Simulation summary

formula & symmetry & system & theory & maximum p-type power factor at 600 K (τ = 10 fs) [μW/(cm K²)] & maximum p-type power factor along the best axis at 600 K (τ = 10 fs) [μW/(cm K²)] & thermoelectric power factor (PF) anisotropy ratio, best/worst axis, with hole doping optimised for the best axis (T = 600 K) \\
\hline
HgCu2SiS4 & I-42m, no. 121 & temperature: 600, bands: hse06, doping: 21 & Boltzmann transport at a constant relaxation time (r2SCAN's bands fitted to HSE06's, with spin-orbit coupling) & 73.5 & 83.2 & 1.5 \\
CdCsIBr2 & P4/mmm, no. 123 & temperature: 600, bands: hse06, doping: 21 & Boltzmann transport at a constant relaxation time (r2SCAN's bands fitted to HSE06's, with spin-orbit coupling) & 31.1 & 59.8 & 3.5 \\